Calculated properties

optB86b-vdW predicts that Ba₂TiSnO₆ (Pmm2) has a formation energy of -2.94 eV/atom.